At the PBEsol+DMFT level, hexagonal MoN₂ (molybdenum dinitride) [P6₃/mmc] (+0.8% strain applied along the [1-100] axis) shows a largest local d moment surviving at long times in the paramagnet of 0.064 μ_B and a largest instantaneous d-shell magnetic moment of 1.669 μ_B.

According to PBEsol+DMFT, Ruddlesden-Popper Sr3Fe2O6 [I4/mmm] (+4.5% shear strain between [001] and [110]) (remark: not the ground state) has a largest local d moment surviving at long times in the paramagnet of 4.626 μ_B and a largest instantaneous d-shell magnetic moment of 4.661 μ_B.

At the PBEsol+DMFT level, monoclinic FeNiPt₈ [P2/m] shows a largest local d moment surviving at long times in the paramagnet of 2.838 μ_B and a largest instantaneous d-shell magnetic moment of 2.994 μ_B.

At the PBEsol+DMFT level, rock-salt titanium(III) nitride [Fm-3m] shows a largest local d moment surviving at long times in the paramagnet of 0.090 μ_B, a largest instantaneous d-shell magnetic moment of 1.426 μ_B and a quasiparticle mass renormalization of 1.186.

According to PBEsol+DMFT, orthorhombic Co₅As [Cmmm] has a largest local d moment surviving at long times in the paramagnet of 0.625 μ_B, a largest instantaneous d-shell magnetic moment of 1.552 μ_B and a quasiparticle mass renormalization of 1.943.

At the PBEsol+DMFT level, hexagonal HfNiP [P-6m2] shows a largest local d moment surviving at long times in the paramagnet of 0.037 μ_B, a largest instantaneous d-shell magnetic moment of 0.984 μ_B and a quasiparticle mass renormalization of 1.068.

According to PBEsol+DMFT, orthorhombic Ni₂PdO₄ [Cmmm] has a largest local d moment surviving at long times in the paramagnet of 1.888 μ_B and a largest instantaneous d-shell magnetic moment of 1.919 μ_B.

At the PBEsol+DMFT level, tetragonal MgRh₂In [P4/mmm] shows a largest local d moment surviving at long times in the paramagnet of 0.041 μ_B, a largest instantaneous d-shell magnetic moment of 1.081 μ_B and a quasiparticle mass renormalization of 1.137.